Computed values

[r²SCAN molecular dynamics] Ge(100)-(2×1), with one SH and one H on each dimer, and every SH on the same side of the row, recoil ejection of Ge(SH) from the surface, recoil group: whole Ge(SH), direction: outward normal, Ge-Ge bonds to surface: 3, depth of group's Ge below highest atom: 2.38 Å, cell: 1.28 nm², temperature: 0 K (remark: not checked against measurements): kinetic energy left in the outward centre-of-mass motion of Ge(SH) once free of the surface, estimated for a recoil of 6.926 eV = 0.21 eV, kinetic energy left in the outward centre-of-mass motion of Ge(SH) once free of the surface, estimated for a recoil of 7.307 eV = 0.65 eV